First-principles data

compound & space group & system & theory & remark & result \\
\hline
Cu$_2$ZnGeTe$_4$ & Ama2 & +0.75% uniaxial strain along [010] & SG4 & - & calculated band gap 0.0 eV \\
BeHgZn2Te2Se2 & P1 & - & DFT-r2SCAN & - & hole mass (harmonic mean over directions) 0.268 m_e \\
Ti$_3$Si$_5$C$_8$ & P3m1 & - & SevenNet-l3i5 (machine-learned potential) & - & formation energy -0.2 eV/atom \\
GaSb & Pa-3 & +1.6% biaxial strain in the (111) plane & DFT-r2SCAN & - & volume 27 Å³/atom \\
YSc$_3$Pd$_8$Cu$_4$ & Immm & +0.75% uniaxial strain along [001] & DFT-r2SCAN & - & density of states within about 0.4 eV of the Fermi level 0.302 states/eV per atom; energy relative to the unstrained cell 0.296 meV/atom; uniaxial stress, positive in tension 0.951 GPa \\
ordered NiSi$_{0.5}$Ge$_{0.5}$ & Fm-3m & at 8 GPa & DFT (LDA) & - & calculated band gap 0.0 eV \\
TiPdGe & Pnma & +1% uniaxial strain along [001], other dimensions held & DFT-r2SCAN & doubtful: the average over energy may be far from the value at the Fermi level itself, and can even change the other way & density of states within about 0.4 eV of the Fermi level 0.429 states/eV per atom \\
Sc$_2$FeAlC & P4/mmm & at 12 GPa & DFT (LDA) & - & calculated band gap 0.0 eV \\
HfPtS4 & P1 & at 1.5 GPa & PET-MAD-S 1.6+D3(BJ) (machine-learned potential) & - & volume 20 Å³/atom \\
TiFeSb & P6$_3$mc & - & PBEsol+DMFT & - & largest lasting moment of a d shell in the paramagnet 0.682 μB; largest instantaneous moment of a d shell 1.824 μB; mass enhancement of the quasiparticles 1.685 \\
ordered CdS$_{0.2}$Se$_{0.8}$ & I4/m & - & DFT-r2SCAN & doubtful: so small a gap may close between the k-points & calculated band gap 0.1 eV \\
Ag7Ge & Fm-3m & on the lattice of Pd7Ge & N12-SX & - & calculated band gap 0.0 eV \\
ordered Mg$_{0.5}$Zn$_{0.5}$Se$_{0.25}$Te$_{0.75}$ & P3m1 & - & SevenNet-0+D3(BJ) (machine-learned potential) & - & shear modulus (Hill average) 13.20 GPa; Young's modulus (Hill average) 36.05 GPa; elastic constant C11 64.58 GPa; elastic constant C12 37.95 GPa; elastic constant C13 32.09 GPa; elastic constant C33 68.79 GPa \\
MgTiN2 & I-42d & - & MACE-MPA-0 (machine-learned potential) & - & formation energy -1.3 eV/atom \\
CuNi3Sn3 & Cm & - & PET-OMat-S (machine-learned potential) & - & lowest optical phonon at the zone centre (negative if imaginary) 69.09 cm⁻¹ \\
LaLuO3 & P3m1 & -1.6% biaxial strain in the (11-20) plane & PET-OMat-S (machine-learned potential) & - & volume 14 Å³/atom \\
Fe6AlGe & P-6m2 & spins ferromagnetic & WC & doubtful: it includes the strain energy of another functional's geometry & formation energy -0.1 eV/atom \\
LaScAl$_2$O$_6$ & P-3m1 & +1.5% uniaxial strain along [11-20] & GW (G0W0 from r2SCAN) & - & onset of strong absorption (10 per μm) 5.927 eV; reflectance at 589 nm 9.625 %; refractive index at 589 nm 1.900; extinction coefficient at 589 nm 0.000; refractive index at 193 nm 2.499; extinction coefficient at 193 nm 0.205 \\
SrFeRhAs$_2$ & F222 & I-4m2 order & HISS & - & density of states within about 0.4 eV of the Fermi level 0.274 states/eV per atom \\
ordered CaAuGa$_{1.5}$Al$_{0.5}$ & Cm & +3.6% uniaxial strain along [100], other dimensions held & DFT-r2SCAN & - & mean distance to the nearest neighbour 2.746 Å; shortest distance from Al to its first shell of neighbours 2.632 Å; longest distance from Al to its first shell of neighbours 2.951 Å \\
ordered Al$_{4.5}$In$_{1.5}$N & P-3m1 & - & PBEsol+SOC & - & volume 17 Å³/atom \\
Nb$_2$Ni & Fmmm & - & DFT-PBEsol & - & lowest optical phonon at the zone centre (negative if imaginary) 127.0 cm⁻¹ \\
PbHg4Se5 & I-4m2 & - & PET-OMat-S (machine-learned potential) & - & volume 33 Å³/atom \\
CdHg3Zn4Te8 & P3m1 & - & DFT-r2SCAN & - & hole mass (harmonic mean over directions) 0.149 m_e; shear modulus (Hill average) 17.84 GPa; Young's modulus (Hill average) 47.15 GPa; elastic constant C11 67.75 GPa; elastic constant C12 33.39 GPa \\